Computed values

r2SCAN+D3(BJ) predicts that monoclinic Cu2SSc2Te3 (C2, #5) (+1.5% biaxial strain in the (100) plane) has a volume of 23.2 Å^3/atom.